DFT results

When Ta2Hf2MoP5 in P-6m2 is calculated with HSE (remark: doubtful: it includes the strain energy of another functional's geometry), the formation energy from the elements is -1.03 eV/atom.

When Na2LiLu3S6 in C2/m is calculated with vdW-DF-C09, the formation energy from the elements is -2.07 eV/atom.

When TaRe in Pm-3m is calculated with GGA-PBEsol, the formation energy from the elements is -0.41 eV/atom.

When Y₂Co₂SiGe in Imma is calculated with r²SCAN, the formation energy from the elements is -0.67 eV/atom.

We ran SevenNet-0 (machine-learned potential) on Ni4Ga4SiGe in C2/m and found that its formation energy from the elements is -0.39 eV/atom.

When Au₂SbAsS₄ in P1 is calculated with GGA-PBEsol, the formation energy from the elements is -0.08 eV/atom.

We ran r²SCAN on half-Heusler LiMgP and found that its formation energy from the elements is -0.91 eV/atom.

We ran optB86b-vdW on Cu₃PTe₄ in P-43m (remark: doubtful: it includes the strain energy of another functional's geometry) and found that its formation energy from the elements is 0.05 eV/atom.

When KSrBiBr₆ in P312 is calculated with r2SCAN+D3(BJ) (remark: doubtful: it includes the strain energy of another functional's geometry), the formation energy from the elements is -1.81 eV/atom.

In the lab, CsN3 (I4/mcm) shows a formation enthalpy of -9.92 kJ/mol. We ran PET-OMAD-S (machine-learned potential) on cesium azide in R-3m and found that its formation energy from the elements is -0.26 eV/atom.

We ran GGA-PBEsol on ordered Mg₀.₅Hg₀.₅I in P6₃/mmc and found that its formation energy from the elements is -0.85 eV/atom.

When Na₂AgSb in Cmcm is calculated with GGA-PBEsol, the formation energy from the elements is -0.33 eV/atom.

When ZrTiMo in P3m1 is calculated with HSE, the formation energy from the elements is 0.06 eV/atom.

We ran HSE on Ag₂CdTiTe₄ in I-42m and found that its formation energy from the elements is -0.44 eV/atom.

We ran MACE-MPA-0 (machine-learned potential) on CuAgIn₂S₂Se₂ in P1 and found that its formation energy from the elements is -0.45 eV/atom.

When NaBaTi₂O₆ in P4/mmm is calculated with LDA, the formation energy from the elements is -3.06 eV/atom.